Within r²SCAN+rVV10, one H2O molecule on free-standing monolayer h-BN with a ten-atom hole (two fused rings) whose 8 rim atoms each carry one H (relaxed defect has out-of-plane asymmetry, one face labeled upper, at the transition state for passing through it) (remark: the molecule can also react with the sheet) is found to have a height of its centre of mass above the sheet's mid-plane of -0.31 Å, an in-plane distance from the molecule's centre of mass to the defect centre of 0.24 Å, an acute angle between the line from the molecule's O to the mean of its H and the sheet's normal of 46 degrees, a net charge of the molecule from Bader analysis of 0.00 e, a shortest contact distance d_min from O in the molecule to H in the sheet of 2.09 Å and a shortest distance from the molecule's H to the sheet's H of 2.08 Å.